DFT results

SiHCl3* → SiHCl2* + Cl* on Si-terminated RhSi(011) (MnP type, b < a < c) with 20.2 Rh nm⁻² preadsorbed, cell cross-section 1.58 nm^2 by r2SCAN+rVV10//rev-vdW-DF2 (remark: the same calculation in rev-vdW-DF2 missed its lab check on clean surfaces' barriers; the clean surface's value is doubtful; the saddle is mainly another motion than the bond's breaking) -> energy of the transition state less that on the clean surface, both relative to the gas -0.59 eV
amorphous In-Ga-Zn oxide (In:Ga:Zn = 5:1:3), O atom (bonded to 3 In; to 4 In without the defect; 2.92 Å from the defect) at an O vacancy (charge +2; the missing O was bonded to 2 In and 1 Ga; nearest metals In at 1.4 Å, In at 2.5 Å, Zn at 2.9 Å, Ga at 3.0 Å and Zn at 3.3 Å) by LAK on r2SCAN geometries (remark: such values missed their lab check; a learned potential made the glass; includes a lasting rearrangement of the glass) -> quadrupole coupling C_Q of ¹⁷O 4.43 MHz